Simulation summary

| Compound | Case | Theory | Remark | Vibrational frequency of N in the fixed host (lowest of three modes) [cm⁻¹] | Vibrational frequency of N in the fixed host (middle of three modes) [cm⁻¹] | Vibrational frequency of N in the fixed host (highest of three modes) [cm⁻¹] |
|---|---|---|---|---|---|---|
| N incorporated interstitially just under the mixed Ni–Si termination of NiSi(010) | b < a < c, N adlayer at 5.2 nm⁻² (3/cell), most weakly held adatom, most stable site in the 2.15–4.3 Å depth range, coadsorbed atoms left on the surface | rev-vdW-DF2 | - | 440 | 523 | 713 |
| N adatom on the mixed Si/Ti-terminated Ti5Si3(0001) surface | least tightly bound of 2 adsorbed N per cell (4.2 per nm²), on its energetically most favorable site, with the others kept on the surface | rev-vdW-DF2 | metastable, as a structure with one of the layer's atoms under the surface lies lower | 255 | 330 | 774 |
| atomic N on the Si-terminated NbSi2(10-12) surface | the most weakly bound atom of an adsorbed layer of 4.9 N atoms/nm² (5 per cell), with the others left on the surface, most stable site | rev-vdW-DF2 | - | 435 | 546 | 759 |